Crystal & Space group & Case & Functional & Remark & Result \\
\hline
NiAs-type MnSb & P63/mmc & - & DFT (r2SCAN) & - & F$_{vib}$(50 K) 25 meV/atom; F$_{vib}$(100 K) 20 meV/atom; F$_{vib}$(200 K) -3 meV/atom; F$_{vib}$(298 K) -38 meV/atom; F$_{vib}$(600 K) -187 meV/atom; F$_{vib}$(1000 K) -445 meV/atom \\
PtGeS & Pca2$_1$, no. 29 & - & DFT (r2SCAN) & - & rms displacement of S along the a axis at 298 K 0.063 Å; rms vibrational amplitude of S in the b direction at 298 K 0.063 Å; rms thermal displacement of S atoms parallel to c at 298 K 0.064 Å \\
BeHg$_2$Te$_3$ & Cmc2$_1$, no. 36 & conduction-band electrons & HSE06 with spin–orbit coupling & - & Seebeck coefficient S at room temperature and doping concentration 1e+18 cm⁻³ -189 uV/K; Seebeck coefficient S at room temperature and doping concentration 1e+19 cm⁻³ -63 uV/K; Seebeck coefficient S at room temperature and doping concentration 1e+20 cm⁻³ -45 uV/K \\
CdBeSe2 & Pna21 & electrons & r2SCAN with spin–orbit coupling & - & largest ratio of power factor to scattering time at room temperature 1.8 ×10¹⁰ W/(m K² s); largest ratio of power factor to scattering time at 600 K 4.7 ×10¹⁰ W/(m K² s); largest ratio of power factor to scattering time at 900 K 8.3 ×10¹⁰ W/(m K² s) \\
IrMn$_2$S$_4$ & P4$_1$22, no. 91 & - & DFT (r2SCAN) & may be too low, without LO-TO splitting & highest phonon frequency ω$_{max}$ 395 cm-1 \\
Dy$_4$B$_6$O$_{15}$ & C2/c, no. 15 & evaluated at temperature T = 300 K & DFT (r2SCAN) & - & upper cut-off frequency enclosing 50% of the integrated spectral thermal conductivity κ(ω) for 100 nm grains 70 cm-1; upper cut-off frequency enclosing 90% of the integrated spectral thermal conductivity κ(ω) for 100 nm grains 425 cm-1 \\
PdBaF$_5$ & P$\bar{1}$, no. 2 & - & DFT (r2SCAN) & - & strongest infrared line wavenumber 531 cm-1; intensity of the strongest IR band 230 km/mol; total infrared intensity 1278 km/mol; highest longitudinal-optic (LO) polar mode frequency 621 cm-1 \\
TaLaSr$_2$N$_4$ & Pmn2$_1$, no. 31 & evaluated at temperature T = 600 K & DFT (r2SCAN) & - & frequency at 50% cumulative lattice thermal conductivity 50 cm-1; frequency at 90% cumulative lattice thermal conductivity 130 cm-1 \\
Mg3Te2Se & Cc & holes & r2SCAN with spin–orbit coupling & - & Seebeck coefficient S at room temperature and doping concentration 1e+18 cm⁻³ 552 uV/K; Seebeck coefficient S at room temperature and doping concentration 1e+19 cm⁻³ 358 uV/K; Seebeck coefficient S at room temperature and doping concentration 1e+20 cm⁻³ 190 uV/K; Seebeck coefficient S at room temperature and doping concentration 1e+21 cm⁻³ 73 uV/K \\
KSCN & Pbcm & holes & r2SCAN with spin–orbit coupling & - & largest ratio of power factor to scattering time at room temperature 12 ×10¹⁰ W/(m K² s); largest ratio of power factor to scattering time at 600 K 24 ×10¹⁰ W/(m K² s); largest ratio of power factor to scattering time at 900 K 31 ×10¹⁰ W/(m K² s) \\
spinel Sc$_2$ZnS$_4$ & - & conduction-band electrons & HSE06 with spin–orbit coupling & - & Seebeck coefficient S at T = 600 K and doping concentration 1e+18 cm⁻³ -436 uV/K; Seebeck coefficient S at T = 600 K and doping concentration 1e+19 cm⁻³ -243 uV/K; Seebeck coefficient S at T = 600 K and doping concentration 1e+20 cm⁻³ -89 uV/K \\
Ca$_4$LuO$_{10}$B$_3$ & Cm, no. 8 & - & DFT (r2SCAN) & - & second-order elastic constant C$_{44}$ 26.5 GPa; second-order elastic constant C$_{55}$ 47.8 GPa; second-order elastic constant C$_{66}$ 59.2 GPa; second-order elastic constant C$_{15}$ 8.6 GPa; second-order elastic constant C$_{25}$ 2.9 GPa; second-order elastic constant C$_{35}$ 4.4 GPa \\